Simulation summary

Ba4Mo3O10 in I4/mmm, neutral Mo vacancy by DFT (r2SCAN) -> change of the net moment by a vacancy 3.04 μB
CrVO4-type InPO4 in Cmcm, non-spin-polarized by hybrid DFT (HSE06) -> formation energy -2.13 eV per atom
SrMg9Pt2 in I41/amd by DFT (PBEsol) -> volume 21.6 Å³ per atom
Tl2GeTeO6 in R3 by an optimally tuned hybrid with spin-orbit coupling -> calculated band gap 3.97 eV
VIr2Al8 in Immm by DFT (r2SCAN) -> net magnetic moment 0.00 μB per atom
Li2Fe2W3O12 in Pbcn by DFT (r2SCAN) -> shear modulus 23 GPa, Young's modulus 61 GPa
Ti3Ni12Ga in P-6m2 by DFT (r2SCAN) -> mean energy of a set of vacancies 1.89 eV
HoTl in Pm-3m, neutral Tl vacancy defect by DFT (r2SCAN) (remark: 4f moments left out) -> change of the net moment by a vacancy 0.00 μB
MgZrPt6 in P4/mmm by DFT (r2SCAN) -> density 17.01 g/cm³, energy above competing phases -13 meV/atom, cohesive energy 6.09 eV/atom, states at Fermi level 0.68 per eV per atom
La3Ir2Cu in Pnma, (001) surface by RPBE -> adsorption energy of whole N2 in RPBE -0.46 eV
Pb7HgTi8O24 in P4mm by B3LYP -> density 7.05 g/cm³, energy above competing phases 31 meV/atom
Sr2Pt10H in Cmm2 by DFT (r2SCAN) -> volume 17.6 Å³ per atom
kesterite Cu2CdGeSe4 in I-4 by DFT (r2SCAN) -> density 5.62 g/cm³, energy above competing phases 16 meV/atom, cohesive energy 3.26 eV/atom [experiment: Cu2CdGeSe4 (stannite, I-42m): density 5.707 g/cm³ (300 K, X-ray)]
stannite CuZn2GaS4 by the study of doping limits (r2SCAN, against HSE06's band edges) -> n-type doping limit below the conduction-band bottom 0.833 eV, p-type doping limit above the valence-band top 0.37 eV
D8m W5Si3, (112) surface by DFT (r2SCAN) -> surface energy 2.43 J/m²
half-Heusler HfNiPb, non-spin-polarized by DFT (r2SCAN) -> volume 19.5 Å³ per atom